monoclinic hafnium oxide (P2₁/c), interstitial chromium
functional: r2SCAN with HSE06 band edges
remark: a lower state may be missing; less sure for a partly filled d or f shell; a charge may not be stable; the host's gap may be too narrow
trap level E_t − E_v (-/2-): 5.43 eV
trap depth E_c − E_t (-/2-): 0.25 eV